First-principles data

Calculations on TaSi4C5 in P3m1 with r2SCAN (remark: doubtful: the cell is unstable against strain in DFT) yield a C11 of 469.9 GPa, a C12 of 108.4 GPa, a C13 of 80.88 GPa, a C33 of 499.8 GPa and a C44 of -190.7 GPa.